First-principles data

formula, system, functional, remark, result
amorphous indium gallium zinc oxide with an atomic ratio of In:Ga:Zn = 2:2:1, "O atom (bonded to 2 In and 2 Zn at 1.96 to 2.23 Å), defect-free, melt-quenched sample 5", r2SCAN with semicore states, such values missed their lab check; a learned potential made the glass, quadrupole coupling C_Q of ¹⁷O -1.96 MHz
amorphous indium gallium zinc oxide with an atomic ratio of In:Ga:Zn = 5:1:3, "O atom (bonded to 2 In and 2 Zn; 3.45 Å from the defect) at interstitial H (charge -1; as H on metal; nearest metals Zn at 1.7 Å, In at 1.8 Å, Zn at 2.6 Å, Zn at 3.1 Å and Ga at 3.2 Å)", LAK on r2SCAN geometries, such values missed their lab check; a learned potential made the glass; usually not the lowest form at this charge, quadrupole coupling C_Q of ¹⁷O 3.00 MHz
non-crystalline InGaZnO4 formed by cooling at 3 kelvin per picosecond, "O atom (bonded to 1 In, 1 Ga and 1 Zn; 2.39 Å from the defect) at an O vacancy holding one H (charge -1; as H on metal; the missing O was bonded to 2 Ga and 2 Zn; nearest metals Zn at 1.3 Å, Zn at 1.6 Å, Ga at 2.3 Å, In at 2.8 Å and Ga at 3.2 Å)", LAK on r2SCAN geometries, "such values missed their lab check; a learned potential made the glass; it may ionize in a larger cell; metals trap two of the electrons, and in HSE06 such forms are almost never as stable as charge +1", quadrupole coupling C_Q of ¹⁷O -3.67 MHz
amorphous In-Ga-Zn oxide (In:Ga:Zn = 1:2:1), "O atom (bonded to 1 In, 2 Ga and 1 Zn at 1.88 to 2.23 Å), defect-free, quenched sample 4", r2SCAN, such values missed their lab check; a learned potential made the glass, quadrupole coupling C_Q of ¹⁷O 1.13 MHz; field-gradient asymmetry η 0.79
amorphous indium gallium zinc oxide with an atomic ratio of In:Ga:Zn = 3:2:1, "O atom (bonded to 3 In and 1 Ga; 2.72 Å from the defect) at interstitial H (charge -1; as H on metal; nearest metals Ga at 1.8 Å, In at 2.0 Å, Zn at 2.4 Å, In at 2.5 Å and Ga at 2.8 Å)", LAK on r2SCAN geometries, "such values missed their lab check; a learned potential made the glass; usually not the lowest form at this charge; includes a lasting rearrangement of the glass; the sign means little, as η is near 1", quadrupole coupling C_Q of ¹⁷O 2.32 MHz
amorphous In-Ga-Zn oxide (In:Ga:Zn = 4:2:3), "O atom (bonded to 3 In and 1 Ga; 3.65 Å from the defect) at an O vacancy holding two H (charge +2; as one H on metal and a hydroxyl; the missing O was bonded to 3 In; nearest metals In at 2.1 Å, In at 2.5 Å, Zn at 2.8 Å, In at 2.9 Å and Zn at 3.4 Å)", HSE06 on r2SCAN geometries, such values missed their lab check; a learned potential made the glass, quadrupole coupling C_Q of ¹⁷O 1.34 MHz
amorphous indium gallium zinc oxide with an atomic ratio of In:Ga:Zn = 2:1:2, "O atom (bonded to 1 In, 1 Ga and 1 Zn at 1.86 to 2.10 Å), defect-free, melt-quenched sample 2", r2SCAN with semicore states, such values missed their lab check; a learned potential made the glass, quadrupole coupling C_Q of ¹⁷O 4.30 MHz
amorphous Ga-Zn oxide (Ga:Zn = 5:1), "O atom (bonded to 2 Ga and 1 Zn; to 3 Ga and 1 Zn without the defect; 1.90 Å from the defect) at an O vacancy (charge 0; the missing O was bonded to 3 Ga; nearest metals Ga at 1.5 Å, Ga at 1.6 Å, Ga at 2.2 Å, Ga at 3.4 Å and Ga at 3.7 Å)", r2SCAN, such values missed their lab check; a learned potential made the glass, quadrupole coupling C_Q of ¹⁷O 5.30 MHz; field-gradient asymmetry η 0.32